| compound | space group | functional | result |
|---|---|---|---|
| MgHfS₂ (magnesium hafnium sulfide) | P6₃/mmc, #194 | r²SCAN | density 6.46 g/cm³; decomposition energy (negative if stable) 150 meV/atom; cohesive energy (E_coh) 5.03 eV atom⁻¹ |
| WSi₂O₆ | Pbcn, #60 | r2SCAN+U | density 5.19 g/cm³; decomposition energy (negative if stable) 76 meV/atom |